Computed values

orthorhombic BaCaI<sub>3</sub> [Cmc2<sub>1</sub>] by r2SCAN+rVV10 => mass that the first step gives off as I 22.7 %
Cs2CaScI6 [P-6m2] by r2SCAN+rVV10 => mass that the first step gives off as I 22.8 %
trigonal I<sub>6</sub>MgZr<sub>2</sub> [P-3m1] by r2SCAN+rVV10 => mass that the first step gives off as I 52.4 %